## Y3Cu2Zn4 [C2/m], (110) surface, 7.9 Å film
PBEsol results
density of states within about 0.2 eV of the Fermi level: 0.878 states/eV per atom

## AlNbCN(11-20) surface [P3m1], 4.8 Å thin film
LDA results
density of states within about 0.2 eV of the Fermi level: 0.266 states/eV per atom